DFT results

Crystal	Symmetry	Theory	Volumetric mass density [g/cc]	Signed distance to the hull of all other phases (positive above) [meV atom⁻¹]
thallium bismuth oxide Tl₃BiO₃	P31m	rev-vdW-DF2	7.83	143